Zr3Hf3N8 in Pmmn, orthorhombic, (0 1 0) surface plane; DFT (r2SCAN) (remark: may be polar); E_surf: 1.8 J/m^2
Zr3Co3CuSnBi2 in Imm2, (114) surface, no spin; r2SCAN+rVV10 (remark: may be polar); E_surf: 1.8 J/m^2
rhombohedral AlLaO3; hybrid DFT (HSE06); calculated band gap: 5.5 eV [experimental value: band gap 5.6 eV (perovskite)]
BeW6O12 in R3; DFT-PBEsol; E_f: -2.0 eV per atom